DFT results

Formula & Space group & System & Theory & Remark & Result \\
\hline
4H-SiC & P63mc & B on C's site next to interstitial H, 4H polytype, charge 0, on the C site with 4 Si at 1.89 Å & r2SCAN & such values missed their lab check; the frozen core may make Si's shifts 10 to 20% too large & initial-state Si 2p binding-energy shift from the perfect crystal (mean over 2 atoms 1.8 Å from the defect's centre) 0.07 eV; initial-state Si 2p binding-energy shift from the perfect crystal (mean over 2 atoms 2.3 Å from the defect's centre) -0.41 eV; initial-state Si 2p binding-energy shift from the perfect crystal (mean over 2 atoms 3.1 Å from the defect's centre) 0.10 eV; initial-state Si 2p binding-energy shift from the perfect crystal (one atom 4.9 Å from the defect's centre) -0.07 eV \\
silicon & - & complex of interstitial H and a Sb substitutional, defect charge of 0 & r2SCAN & such values missed their lab check; one k-point can split like atoms by about 0.3 eV; the frozen core may make Si's shifts 10 to 20% too large & initial-state Si 2p binding-energy shift from the perfect crystal (one atom 0.7 Å from the defect's centre) -0.17 eV; initial-state Si 2p binding-energy shift from the perfect crystal (one atom 2.4 Å from the defect's centre) -0.16 eV; initial-state Si 2p binding-energy shift from the perfect crystal (mean over 2 atoms 2.5 Å from the defect's centre) -0.16 eV; initial-state Si 2p binding-energy shift from the perfect crystal (mean over 3 atoms 3.9 Å from the defect's centre) -0.09 eV; initial-state Si 2p binding-energy shift from the perfect crystal (mean over 3 atoms 4.0 Å from the defect's centre) 0.21 eV; initial-state Si 2p binding-energy shift from the perfect crystal (mean over 3 atoms 4.5 Å from the defect's centre) -0.04 eV \\